Simulation summary

At the GGA-PBEsol level, CuCdZnO3 in P3m1 shows a net magnetization of 0.08 μ_B/atom.
At the GGA-PBEsol level, LaNi<sub>2</sub>Ge<sub>2</sub> in #139 (-0.5% uniaxial strain along [001]) shows a density of states within about 0.2 eV of the Fermi energy of 0.782 states/eV per atom, a strain energy E<sub>s</sub> of 0.069 meV/atom and a uniaxial normal stress (compression negative) of -0.500 GPa.